- clinopyroxene MgGeO3 (C2/c), (001) surface, 10.3 Å film: PBE+D3(BJ) (remark: doubtful: it includes the strain energy of another functional's geometry) surface energy per unit area 1.46 J/m^2
- ScGa₂Al₃N₆ (C2/m), (010)-oriented surface, 13.4 Å film: RPBE (remark: doubtful: it includes the strain energy of another functional's geometry) surface energy per unit area 2.51 J/m^2
- PbSn₄Se₅ (I4/mmm), (110)-oriented surface, 9.0 Å film: PET-OMat-S (machine-learned potential) surface energy per unit area 0.18 J/m^2
- ordered Mg₀.₂Cd₀.₂Hg₀.₆S (Imm2), (100)-oriented surface, 4.1 Å film: DFT (PBE) (remark: doubtful: it includes the strain energy of another functional's geometry) surface energy per unit area 0.22 J/m^2
- ZnO, (101̄0)-oriented surface, 8.4 Å film: PET-OMAD-S+D3(BJ) (machine-learned potential) surface energy per unit area 1.30 J/m^2
- CoAuSe₄ (P2₁/c), (010)-oriented surface, 9.0 Å film: DFT (r2SCAN) (remark: doubtful: it includes the strain energy of another functional's geometry) surface energy per unit area 0.41 J/m^2
- rhombohedral BiAlO₃ (R3c), (112̄0)-oriented surface, 8.1 Å film: DFT (r2SCAN) surface energy per unit area 1.27 J/m^2
- HfSiC₂ (R3m), (112̄0)-oriented surface, 5.0 Å film: DFT (PBEsol) (remark: doubtful: it includes the strain energy of another functional's geometry) surface energy per unit area 1.98 J/m^2